First-principles data

Compound; Symmetry; System; Method; Remark; Result
Al3Ag8; C2/m; (100) slab, 8.8 Å film; r2SCAN+D3(BJ)-ATM+SOC; -; DOS near EF (about ±0.2 eV) 0.317 states/eV per atom
Sn3HgSbAs; P21/m; (010) slab, 8.2 Å film; BEEF-vdW; -; DOS near EF (about ±0.2 eV) 0.369 states/eV per atom
Sn2In3Mg; Cmmm; (010) slab, 21.4 Å film; HISS; doubtful; DOS near EF (about ±0.2 eV) 0.350 states/eV per atom
CaSrBa2; R3m; (11-20) slab, 4.2 Å film; HSE; doubtful: the cells may differ in a second way, such as a distortion that only some of them made, so their differences needn't come from the stated change; DOS near EF (about ±0.2 eV) 1.671 states/eV per atom
AuPd2; C2/c; (001) slab, 11.6 Å film; r²SCAN; -; DOS near EF (about ±0.2 eV) 1.661 states/eV per atom
CuAgTeO; P4/nmm; -; OFR2; doubtful; DOS near EF (about ±0.2 eV) 0.608 states/eV per atom
ZnAuRh2Ba4; P-6m2; -; LDA; -; DOS near EF (about ±0.2 eV) 0.796 states/eV per atom
Au2PdHf; Pmmn; (001) slab, 10.0 Å film; GGA-PBEsol; -; DOS near EF (about ±0.2 eV) 0.607 states/eV per atom
MgIn2; Cm; (010) surface, 10.0 Å film; WC; doubtful; DOS near EF (about ±0.2 eV) 0.398 states/eV per atom
Ir2CaSiGe; I4mm; -; v2-sregTM; -; DOS near EF (about ±0.2 eV) 0.273 states/eV per atom
CuAu5Sn4; -; (110) film, about 12 Å thick, with Ag for the outermost Sn; HSE; -; DOS near EF (about ±0.2 eV) 0.363 states/eV per atom
Sn4Ni3; R-3m; (0001) slab, 8.7 Å film; BEEF-vdW; -; DOS near EF (about ±0.2 eV) 0.621 states/eV per atom
Cu2AsSe2S; Cmc21; (010) slab, 7.3 Å film; HSE; -; DOS near EF (about ±0.2 eV) 0.389 states/eV per atom
GaZnBa; P63/mmc; (11-20) slab, 8.7 Å film; r2SCAN+SOC; -; DOS near EF (about ±0.2 eV) 0.969 states/eV per atom
PdYBC; P4/nmm; (100) slab, 7.4 Å film; r2SCAN+D3(BJ); -; DOS near EF (about ±0.2 eV) 0.252 states/eV per atom
ScZrP2; P4/mmm; (110) surface, 5.2 Å film; GGA-PBEsol; -; DOS near EF (about ±0.2 eV) 0.364 states/eV per atom
Hf2Ni; I4/mcm; -; r²SCAN; -; DOS near EF (about ±0.2 eV) 0.863 states/eV per atom
Sn4AuCo; -; slab cut parallel to the (10-10) plane, about 8 Å thick ({211} on the underlying cubic axes), with Bi for the outermost Sn; BEEF-vdW; doubtful: a label or description may not fit the structure that was computed; DOS near EF (about ±0.2 eV) 0.533 states/eV per atom
Ti8In; I4/mmm; (100) surface, 8.9 Å film; r²SCAN; -; DOS near EF (about ±0.2 eV) 1.470 states/eV per atom
Hf2AsP; P63/mmc; (11-20) surface, 7.4 Å film; r²SCAN; -; DOS near EF (about ±0.2 eV) 0.486 states/eV per atom
BaZn2Sb2; P4/nmm; (100) surface, 12.6 Å film; BEEF-vdW; doubtful; DOS near EF (about ±0.2 eV) 0.384 states/eV per atom
TiSc4As5; I4/m; (110) slab, 11.9 Å film; vdW-DF-cx; -; DOS near EF (about ±0.2 eV) 0.322 states/eV per atom
Zr3HfN2; Amm2; (010) slab, 7.6 Å film; r2SCAN+SOC; -; DOS near EF (about ±0.2 eV) 0.590 states/eV per atom
Pd2AuZn6; P-62m; -; r²SCAN; -; DOS near EF (about ±0.2 eV) 0.290 states/eV per atom
AlAg; P4/mmm; (100) slab, 10.0 Å film; r²SCAN; doubtful; DOS near EF (about ±0.2 eV) 0.305 states/eV per atom
Al5Ni4Co; C2/m; -; HSE; -; DOS near EF (about ±0.2 eV) 0.320 states/eV per atom
PtSnGe; F-43m; -; HISS; -; "DOS near EF (about ±0.2 eV) 0.289 states/eV per atom; mean Fermi velocity ⟨vF⟩ 9.653 10⁵ m/s"
AlPdSr2; R3m; (11-20) slab, 4.4 Å film; HSE; doubtful; DOS near EF (about ±0.2 eV) 0.567 states/eV per atom
6R-CaSi2; -; (11-20) slab, 5.8 Å film; GGA-PBEsol; -; DOS near EF (about ±0.2 eV) 0.458 states/eV per atom
Ir2Cr; -; slab cut parallel to the (001) plane, about 8 Å thick ({0001} on the underlying hexagonal axes); HSEsol; -; DOS near EF (about ±0.2 eV) 0.771 states/eV per atom
CoNbGe; Pnma; (001) slab, 10.6 Å film; r²SCAN; -; DOS near EF (about ±0.2 eV) 0.844 states/eV per atom
Nb2Ta3C5; Immm; (010) slab, 4.4 Å film; r²SCAN; -; DOS near EF (about ±0.2 eV) 0.327 states/eV per atom